| Compound | Symmetry | System | Method | Result |
|---|---|---|---|---|
| CsCuO3Te | C2/m | temperature: 300 | Boltzmann equation in PET-MAD, on a structure that the potential relaxed and DFT didn't | off-diagonal share of the lattice thermal conductivity at 300 K in an MLIP-based BTE calculation 28 %; 4-phonon scattering normalised by total scattering for heat-transporting modes at 300 K (phonon Boltzmann equation, MLFF) 22 %; phonon mean free path at 50% cumulative lattice thermal conductivity at 300 K (BTE, machine-learning potential) 5.4 nm |
| K2(IO3)(NO3) | R3 | - | DFT-r2SCAN | electronic contribution to the dielectric constant from r2SCAN 2.42 |
| Na2Ni3S4 | P1 | - | DFT-r2SCAN | average volume per atom 17.8 Å3/atom |
| Heusler Ru2TiAl | Fm-3m | - | DFT-PBEsol | logarithmically averaged phonon energy ħω_log 22.0 meV; London magnetic penetration depth of the defect-free crystal 49 nm; ξ_clean 215 nm; superconducting gap anisotropy on the Fermi surface 65 %; λ⟨ω²⟩ 294 meV² |
| BBeTc2 | Amm2 | - | DFT (LDA) | reflectivity at 58.4 nm (TDDFT) 34.7 %; reflectivity at 30.4 nm (TDDFT) 0.84 %; absorption length at 58.4 nm (TDDFT) 5.9 nm; absorption length at 30.4 nm (TDDFT) 13.2 nm |
| BaAl5 | P6/mmm | - | DFT-r2SCAN | net spin moment 0.00 μB/atom |
| Li3NiIr3Si | R-3m | - | DFT-r2SCAN | mass density 12.15 g/cc; energy relative to the most stable decomposition products 239 meV per atom; cohesive energy (E_coh) 4.67 eV/atom; DOS(E_F) 0.72 per eV per atom |
| GeInRh3Se2 | R-3m | - | DFT-r2SCAN | mass density 8.71 g/cc; cohesive energy (E_coh) 4.37 eV/atom |